Computed values

tetragonal CaCo2GeP (No. 107) | r2SCAN meta-GGA | density of states within about 0.2 eV of the Fermi level 0.588 states/eV per atom | Drude plasma energy (mean over directions) 3.670 eV | Drude plasma energy (in the basal plane) 3.339 eV | Drude plasma energy (along c) 4.255 eV | resistivity times mean free path, ρλ (mean over directions) 15.09 10⁻¹⁶ Ω m² | resistivity times mean free path, ρλ (in the basal plane) 16.21 10⁻¹⁶ Ω m²